Computed values

We ran r²SCAN on a (210) slab of orthorhombic MoNiB2 [Pnma, no. 62] (spin-paired calculation) and found that its surface formation energy is 2.57 J/m^2.
We ran r2SCAN+rVV10 on a (010) slab of orthorhombic Sr4Sn2Se9 [Pbam, no. 55] and found that its surface formation energy is 0.63 J/m^2.
When a (20-1) slab of monoclinic Ta5W [C2/m, no. 12] is calculated with r²SCAN, the surface formation energy is 2.75 J/m^2.
When the (116) surface of TiNb7 [I4/mmm] is calculated with DFT-LDA, the surface formation energy is 2.45 J/m^2.